First-principles data

When Cd2Zn3S3Se2 (R3m) (+1.6% biaxial strain in the (0001) plane, other dimensions held) is calculated with SevenNet-0 (machine-learned potential), the E(ε) − E(0) is 4.824 meV per atom and the mean in-plane stress σ∥ (positive = tensile) is 1.947 GPa.
We ran PET-OMat-S (machine-learned potential) on a 2D sheet of Bi3SbTe6 (+3.2% biaxial strain in its plane) and found that its E(ε) − E(0) is 12.91 meV per atom and its mean in-plane 2D stress (positive = tensile) is 1.814 N/m.